Calculated properties

At the DFT-r2SCAN level, ScZn₂SbO₆ (R3, rhombohedral) (+1.2% uniaxial strain along [0001]) shows a lowest optical phonon at the zone centre (negative if imaginary) of 98.95 cm⁻¹, a mean electronic relative permittivity of 4.226, a long-wavelength refractive index (mean over directions) of 2.056 and a birefringence (extraordinary less ordinary index) of -0.020.

According to rigid-ion Morse (force field), MgTiO₃ (Cmcm, orthorhombic) has a lowest optical phonon at the zone centre (negative if imaginary) of 55.90 cm⁻¹.

At the DFT-PBEsol level, Nb₄Ta₃Mo₂ (P-3m1, trigonal) shows a lowest optical phonon at the zone centre (negative if imaginary) of 84.50 cm⁻¹.

At the DFT-PBEsol level, HfRuCoZn (F-43m, cubic) shows a lowest optical phonon at the zone centre (negative if imaginary) of 167.9 cm⁻¹, an electron-phonon coupling constant λ of 0.419 and an electrons' mean free path at 300 K of 4.307 nm.

At the PET-OMat-S (machine-learned potential) level, BaCaZnP₂ (Cmc2₁, orthorhombic) shows a lowest optical phonon at the zone centre (negative if imaginary) of 67.17 cm⁻¹, a mean lattice thermal conductivity at 300 K of 2.099 W/(m K) and a mean lattice thermal conductivity at 300 K with a single isotope of each element of 2.113 W/(m K).

According to DFT-r2SCAN, CsPdBr3 (C2/m) has a lowest optical phonon at the zone centre (negative if imaginary) of 23.75 cm⁻¹.

According to DFT-PBEsol, Mg2ZnCdTe4 (Pm) (+2.4% biaxial strain in the (001) plane) has a lowest optical phonon at the zone centre (negative if imaginary) of 34.32 cm⁻¹.

At the DFT-r2SCAN level, TiNbO₄ (Cmmm, orthorhombic) shows a lowest optical phonon at the zone centre (negative if imaginary) of 119.4 cm⁻¹.